{"compound": "Zn8S4Se3Te", "space_group": "No. 156", "system": "Br on the S site (Br_{S}) (site 3 of 4), 1 in 12", "method": "r²SCAN", "a [Å]": 3.985, "c [Å]": 25.92, "avg. dopant–NN distance (4 neighbors) [Å]": 2.708, "per-atom volume change ΔV/V0 [%]": 2.175}
{"compound": "Ca2ScAgTe4", "space_group": "No. 10", "system": "Cu on the Ca site (Cu_{Ca}) (site 2 of 2), 1 in 8", "method": "r²SCAN", "a [Å]": 7.443, "cell length b [Å]": 4.330, "c [Å]": 7.609, "avg. dopant–NN distance (6 neighbors) [Å]": 2.913, "per-atom volume change ΔV/V0 [%]": -2.379}
{"compound": "VSb3Se8", "space_group": "R-3m", "method": "r2SCAN+D3(BJ)", "a [Å]": 7.587, "c [Å]": 18.48, "D_calc [g/cc]": 5.667, "average nearest-neighbor distance ⟨dNN⟩ [Å]": 2.624, "avg. interlayer spacing [Å]": 6.161}
{"compound": "Sc5As4S", "space_group": "No. 87", "method": "r²SCAN", "a [Å]": 8.574, "c [Å]": 5.431, "D_calc [g/cc]": 4.629, "average nearest-neighbor distance ⟨dNN⟩ [Å]": 2.705, "shortest interatomic distance d_min [Å]": 2.702}
{"compound": "MgPb2S2Se", "space_group": "No. 164", "method": "r²SCAN", "a [Å]": 4.067, "c [Å]": 10.25}
{"compound": "BaPd6Si4", "space_group": "P-6m2", "system": "Ga substituting for Si (8-fold site), 1 in 12", "method": "r²SCAN", "a [Å]": 7.121, "c [Å]": 4.087, "avg. dopant–NN distance (8 neighbors) [Å]": 2.655, "per-atom volume change ΔV/V0 [%]": 0.463}
{"compound": "K4Ru2OCl10", "space_group": "I4/mmm", "system": "Te substituting for Cl (1-fold site), 1 in 20", "method": "HSE06", "a [Å]": 7.302, "c [Å]": 17.47, "average nearest-neighbor distance at the doped site [Å]": 2.557, "per-atom volume change ΔV/V0 [%]": 2.532}
{"compound": "TiIrCuAl", "space_group": "F-43m", "method": "r²SCAN", "a [Å]": 6.061, "D_calc [g/cc]": 9.862, "average nearest-neighbor distance ⟨dNN⟩ [Å]": 2.625, "shortest interatomic distance d_min [Å]": 2.625}
{"compound": "CdIn2O4 (cadmium indium oxide)", "space_group": "No. 141", "system": "Y on the In site (Y_{In}), 1 in 8", "method": "GGA-PBEsol", "a [Å]": 6.526, "c [Å]": 9.221, "avg. dopant–NN distance (6 neighbors) [Å]": 2.251, "per-atom volume change ΔV/V0 [%]": 1.168}
{"compound": "Bi2Se2ClI", "space_group": "P3m1", "system": "S substituting for I, 1 in 4", "method": "r2SCAN+D3(BJ)", "a [Å]": 4.122, "c [Å]": 12.92, "avg. dopant–NN distance (3 neighbors) [Å]": 2.766, "per-atom volume change ΔV/V0 [%]": -1.714}
{"compound": "delta′-Ti2N", "space_group": "I41/amd", "system": "Nb substituting for Ti, 5% Nb", "method": "r²SCAN", "a [Å]": 4.140, "c [Å]": 8.849, "avg. dopant–NN distance (3 neighbors) [Å]": 2.145, "per-atom volume change ΔV/V0 [%]": 0.483}
{"compound": "MgScPtCu", "space_group": "F-43m", "method": "r²SCAN", "a [Å]": 6.391}
{"compound": "TaIr5Al4", "space_group": "P4/mmm", "method": "r²SCAN", "a [Å]": 2.937, "c [Å]": 16.07}
{"compound": "alpha-cristobalite germanium oxide", "system": "Te on the Ge site (Te_{Ge}), 1 in 8", "method": "r²SCAN", "a [Å]": 5.030, "c [Å]": 7.405, "avg. dopant–NN distance (4 neighbors) [Å]": 1.963, "per-atom volume change ΔV/V0 [%]": 5.222}
{"compound": "CsRb3Cu2As2", "space_group": "Pm", "method": "r²SCAN", "a [Å]": 6.320, "cell length b [Å]": 6.216, "c [Å]": 6.928}
{"compound": "o-hafnium dioxide", "space_group": "No. 29", "system": "Sc on the Hf site (Sc_{Hf}), 1 in 8", "method": "r²SCAN", "a [Å]": 5.213, "cell length b [Å]": 5.048, "c [Å]": 5.086, "avg. dopant–NN distance (7 neighbors) [Å]": 2.172, "per-atom volume change ΔV/V0 [%]": 0.224}